When an In atom (bonded to 6 O; 2.99 Å from the defect) at interstitial H (charge -1; as a hydroxyl; nearest metals Ga at 2.4 Å, Ga at 2.4 Å, In at 3.0 Å, In at 3.0 Å and Zn at 3.3 Å) in amorphous mixed oxide of indium, gallium and zinc in the atomic proportions 3:1:1 is calculated with r²SCAN (remark: such values missed their lab check, which had only other elements; a learned potential made the glass; metals trap two of the electrons, and in HSE06 such forms are almost never as stable as charge +1; includes a lasting rearrangement of the glass), the ¹¹⁵In NMR quadrupolar coupling parameter C_Q is -159 MHz and the η_Q is 0.78.
When an In atom (bonded to 5 O; 3.85 Å from the defect) at an O vacancy with one H 2.3 Å away (charge -1; as H on metal; the missing O was bonded to 4 In; the metals nearest to the vacant site are Ga at 1.6 Å, In at 2.2 Å, In at 2.3 Å, In at 2.6 Å and In at 3.7 Å) in amorphous InGaO_x (In/Ga = 3/1) is calculated with r²SCAN (remark: such values missed their lab check, which had only other elements; a learned potential made the glass; it may ionize in a larger cell; metals trap two of the electrons, and in HSE06 such forms are almost never as stable as charge +1; the sign means little, as η is near 1), the ¹¹⁵In NMR quadrupolar coupling parameter C_Q is -232 MHz and the η_Q is 0.96.
We ran LAK on r2SCAN geometries on an In atom (bonded to 6 O; 3.05 Å from the defect) at interstitial H (charge -1; as H on metal; nearest metals In at 2.0 Å, In at 2.1 Å, In at 2.8 Å, In at 3.0 Å and Zn at 3.0 Å) in amorphous InZnO_x (In/Zn = 2/1) (remark: such values missed their lab check, which had only other elements; a learned potential made the glass; usually not the lowest form at this charge; includes a lasting rearrangement of the glass) and found that its ¹¹⁵In NMR quadrupolar coupling parameter C_Q is 99 MHz.
We ran HSE06 on r2SCAN geometries on an In atom (bonded to 5 O; 2.74 Å from the defect) at an O vacancy holding two H (charge +2; as one H on metal and a hydroxyl; the missing O was bonded to 3 In; nearest metals In at 2.0 Å, In at 2.1 Å, In at 2.3 Å, Zn at 3.4 Å and In at 3.6 Å) in amorphous InZnO_x (In/Zn = 5/1) (remark: such values missed their lab check, which had only other elements; a learned potential made the glass) and found that its ¹¹⁵In NMR quadrupolar coupling parameter C_Q is -141 MHz.
We ran r²SCAN on an In atom (bonded to 6 O and 1 H; to 6 O without the defect; 2.27 Å from the defect) at interstitial H (charge -1; as H on metal; nearest metals In at 1.8 Å, In at 2.3 Å, Ga at 2.5 Å, In at 3.2 Å and Ga at 3.5 Å) in amorphous InGaO_x (In/Ga = 2/1) (remark: such values missed their lab check, which had only other elements; a learned potential made the glass; usually not the lowest form at this charge) and found that its ¹¹⁵In NMR quadrupolar coupling parameter C_Q is 203 MHz and its η_Q is 0.74.